Compound	Space group	Case	Theory	Remark	Result	measured
(110) tetragonal ordered Cs0.5K0.5F surface	P4/mmm, tetragonal	5.8-Å-thick slab	PBE+D3	-	surface energy 0.25 J/m2	-
orthorhombic Cu2 O3 Sr1	Pmmn, orthorhombic	-	SevenNet-l3i5 (machine-learned potential)	-	enthalpy of formation -1.33 eV per atom	-
(110) zinc-blende GaSb surface	F-43m, cubic	8.6-Å-thick slab	DFT-LDA	-	theoretical energy band gap 0.46 eV	bulk GaSb (zincblende, F-43m): band gap 0.67 eV (300 K)
(11-20) rhombohedral ordered In0.4Ga0.4Al0.2P surface	R3m, rhombohedral	8.0-Å-thick slab	DFT-LDA	doubtful: it includes the strain energy of another functional's geometry	surface energy 0.83 J/m2	-